DFT results

| crystal | space group | functional | V/N [Å³ per atom] |
|---|---|---|---|
| Rh1 Ta1 | Pmma, #51 | DFT-PBEsol | 16 |